According to PET-OMat-S (machine-learned potential), Sr2MnO3 (space group C2/c, #15) (under biaxial strain of -1% in the (001) plane) (remark: not the ground state) has a strain energy of 1.208 meV per atom and a mean in-plane stress σ∥ (positive = tensile) of -1.224 GPa.
According to r²SCAN, Fe2Ni5Pd5 (space group Pmm2, #25) (ordering with Pmm2 symmetry, 38% of pairs unlike) has a density ρ of 10.18 g/cm^3, a mean nearest-neighbor separation of 2.542 angstrom, a unit cell dimension a of 3.707 angstrom, a length of lattice vector b of 3.771 angstrom and a unit-cell edge length c of 10.93 angstrom.